WRuCuNi (space group #47) by GGA-PBEsol => volume per atom 12.7 Å³ per atom